Formula	Case	Method	Remark	Result
amorphous 2:3:1 indium-gallium-zinc oxide	Ga atom (bonded to 4 O; 2.85 Å from the defect) at an O vacancy holding one H (charge +1; as H on metal; the missing O was bonded to 2 In and 1 Ga; nearest metals Ga at 1.9 Å, In at 1.9 Å, In at 2.5 Å, Ga at 2.9 Å and Zn at 3.0 Å)	HSE06 on r²SCAN geometries	such values missed their lab check; a learned potential made the glass	⁷¹Ga NMR quadrupolar coupling parameter C_Q 6.4 MHz
amorphous ternary oxide containing gallium and zinc in a mole ratio of 5 to 1	Ga atom (bonded to 5 O; 3.85 Å from the defect) at interstitial H (charge +1; as a hydroxyl; nearest metals Ga at 2.3 Å, Ga at 2.4 Å, Ga at 2.7 Å, Ga at 2.9 Å and Ga at 3.1 Å)	HSE06 on r²SCAN geometries	such values missed their lab check; a learned potential made the glass	⁷¹Ga NMR quadrupolar coupling parameter C_Q 21.0 MHz
amorphous Ga2O3	Ga atom (bonded to 5 O at 1.86 to 2.05 Å), defect-free, quenched sample 8	HSE06 on r²SCAN geometries	such values missed their lab check; a learned potential made the glass; the sign means little, as η is near 1	⁷¹Ga NMR quadrupolar coupling parameter C_Q 9.7 MHz
amorphous ternary oxide containing indium and gallium in a mole ratio of 2 to 1	Ga atom (bonded to 5 O at 1.84 to 2.09 Å), no defects, quench #5	HSE06 on r²SCAN geometries	such values missed their lab check; a learned potential made the glass	⁷¹Ga NMR quadrupolar coupling parameter C_Q -24.5 MHz
amorphous ternary oxide containing gallium and zinc in a mole ratio of 2 to 1	Ga atom (with a share of the trapped electrons; neighbours O at 1.89, 1.91 and 1.94 Å; nearest metal Ga at 2.72 Å; 1.71 Å from the defect) at an O vacancy (charge 0; the missing O was bonded to 2 Ga and 1 Zn; nearest metals Ga at 1.5 Å, Ga at 1.7 Å, Zn at 2.6 Å, Zn at 3.2 Å and Ga at 3.6 Å)	LAK on r²SCAN geometries	such values missed their lab check; a learned potential made the glass; the sign means little, as η is near 1	⁷¹Ga NMR quadrupolar coupling parameter C_Q 17.2 MHz; η (EFG) 0.92
amorphous 1:4:1 indium-gallium-zinc oxide	Ga atom (neighbours O at 1.81, 1.87, 1.93, 2.03 and 2.05 Å; nearest metal Ga at 2.88 Å; 2.51 Å from the defect) at interstitial H (charge +1; as a hydroxyl; nearest metals Ga at 2.5 Å, Ga at 2.5 Å, Ga at 2.8 Å, Ga at 2.8 Å and In at 3.0 Å)	LAK on r²SCAN geometries	such values missed their lab check; a learned potential made the glass	⁷¹Ga NMR quadrupolar coupling parameter C_Q -22.1 MHz; η (EFG) 0.02
amorphous ternary oxide containing gallium and zinc in a mole ratio of 1 to 1	Ga atom (bonded to 4 O; 2.96 Å from the defect) at interstitial H (charge -1; as a hydroxyl; nearest metals Zn at 2.6 Å, Ga at 2.6 Å, Zn at 2.7 Å, Zn at 2.8 Å and Ga at 2.9 Å)	r2SCAN meta-GGA	such values missed their lab check; a learned potential made the glass; metals trap two of the electrons	⁷¹Ga NMR quadrupolar coupling parameter C_Q -23.8 MHz; η (EFG) 0.57
amorphous 3:2:1 indium-gallium-zinc oxide	Ga atom (with a share of the trapped electrons; neighbours O at 1.89, 1.91 and 1.91 Å; nearest metal In at 2.68 Å; 1.81 Å from the defect) at an O vacancy holding one H (charge -1; as H on metal; the missing O was bonded to 1 In, 2 Ga and 1 Zn; nearest metals Ga at 1.8 Å, In at 1.9 Å, Ga at 2.3 Å, Zn at 2.3 Å and Ga at 3.5 Å)	HSE06 on r²SCAN geometries	such values missed their lab check; a learned potential made the glass; metals trap two of the electrons, and in HSE06 such forms are almost never as stable as charge +1	⁷¹Ga NMR quadrupolar coupling parameter C_Q -17.5 MHz; η (EFG) 0.44
amorphous In-Ga oxide (In:Ga = 1:2)	Ga atom (bonded to 4 O; 3.50 Å from the defect) at an O vacancy holding one H (charge +1; as H on metal; the missing O was bonded to 2 In and 1 Ga; nearest metals Ga at 1.9 Å, In at 2.7 Å, Ga at 3.0 Å, Ga at 3.2 Å and In at 3.2 Å)	r2SCAN meta-GGA	such values missed their lab check; a learned potential made the glass	⁷¹Ga NMR quadrupolar coupling parameter C_Q 15.5 MHz; η (EFG) 0.52
amorphous 2:1:1 indium-gallium-zinc oxide	Ga atom (bonded to 4 O; 3.73 Å from the defect) at an O vacancy holding one H (charge -1; as H on metal; the missing O was bonded to 1 In, 1 Ga and 1 Zn; nearest metals Ga at 1.5 Å, In at 1.8 Å, Zn at 2.1 Å, In at 3.6 Å and In at 3.6 Å)	LAK on r²SCAN geometries	such values missed their lab check; a learned potential made the glass; it may ionize in a larger cell; metals trap two of the electrons, and in HSE06 such forms are almost never as stable as charge +1	⁷¹Ga NMR quadrupolar coupling parameter C_Q -16.2 MHz
amorphous ternary oxide containing indium and gallium in a mole ratio of 1 to 5	Ga atom (bonded to 4 O; 3.92 Å from the defect) at an O vacancy holding two H (charge +2; as one H on metal and a hydroxyl; the missing O was bonded to 1 In and 2 Ga; nearest metals Ga at 1.8 Å, Ga at 1.9 Å, In at 2.3 Å, Ga at 3.1 Å and Ga at 3.3 Å)	HSE06 on r²SCAN geometries	such values missed their lab check; a learned potential made the glass	⁷¹Ga NMR quadrupolar coupling parameter C_Q 7.7 MHz
InGaZnO₄ with an amorphous structure	Ga atom (with a share of the trapped electrons; neighbours O at 1.89 and 1.95 Å; H at 1.62 Å; nearest metal In at 2.61 Å; 1.59 Å from the defect) at an O vacancy with one H 2.6 Å away (charge -1; as H on metal; the missing O was bonded to 1 In, 1 Ga and 1 Zn; the metals nearest to the vacant site are In at 1.5 Å, Ga at 1.6 Å, Ga at 2.6 Å, Ga at 3.5 Å and Ga at 3.6 Å)	LAK on r²SCAN geometries	such values missed their lab check; a learned potential made the glass; the structure isn't a minimum in HSE06; metals trap two of the electrons, and in HSE06 such forms are almost never as stable as charge +1	⁷¹Ga NMR quadrupolar coupling parameter C_Q -24.7 MHz; η (EFG) 0.77
amorphous 3:1:1 indium-gallium-zinc oxide	Ga atom (bonded to 4 O; 2.36 Å from the defect) at interstitial H (charge -1; as a hydroxyl; nearest metals Ga at 2.4 Å, Zn at 2.5 Å, In at 2.6 Å, In at 2.8 Å and In at 2.9 Å)	LAK on r²SCAN geometries	such values missed their lab check; a learned potential made the glass; it may ionize in a larger cell; metals trap two of the electrons, and in HSE06 such forms are almost never as stable as charge +1; includes a lasting rearrangement of the glass	⁷¹Ga NMR quadrupolar coupling parameter C_Q 25.4 MHz
amorphous ternary oxide containing indium and gallium in a mole ratio of 1 to 1	Ga atom (bonded to 4 O at 1.86 to 1.90 Å), no defects, quench #8	r2SCAN meta-GGA	such values missed their lab check; a learned potential made the glass	⁷¹Ga NMR quadrupolar coupling parameter C_Q -12.8 MHz; η (EFG) 0.70
amorphous 1:1:2 indium-gallium-zinc oxide	Ga atom (with a share of the trapped electrons; neighbours O at 1.87, 1.90 and 1.90 Å; nearest metal Zn at 2.42 Å; 1.63 Å from the defect) at an O vacancy with one H 3.4 Å away (charge -1; as H on metal; the missing O was bonded to 1 Ga and 3 Zn; the metals nearest to the vacant site are Zn at 1.5 Å, Ga at 1.6 Å, Zn at 2.8 Å, Zn at 3.3 Å and Zn at 3.4 Å)	HSE06 on r²SCAN geometries	such values missed their lab check; a learned potential made the glass; metals trap two of the electrons, and in HSE06 such forms are almost never as stable as charge +1	⁷¹Ga NMR quadrupolar coupling parameter C_Q -20.8 MHz; η (EFG) 0.64
amorphous 4:2:3 indium-gallium-zinc oxide	Ga atom (bonded to 5 O; 3.57 Å from the defect) at an O vacancy (charge 0; the missing O was bonded to 1 In, 1 Ga and 1 Zn; nearest metals Ga at 1.7 Å, Zn at 1.9 Å, In at 2.4 Å, Zn at 3.0 Å and Zn at 3.5 Å)	r2SCAN meta-GGA	such values missed their lab check; a learned potential made the glass	⁷¹Ga NMR quadrupolar coupling parameter C_Q 18.8 MHz; η (EFG) 0.30